{"compound": "(010) LaO5Ti2 surface", "space_group": "Pmmn", "system": "terminated by O over Ti", "method": "r²SCAN", "mean of the two principal surface stresses (tension positive) [N/m]": 1.9}
{"compound": "(100) CoGd2Ge2 surface", "space_group": "C2/m", "system": "terminated by half a plane of Gd2Ge2 over Ge", "method": "r²SCAN", "mean of the two principal surface stresses (tension positive) [N/m]": 0.6}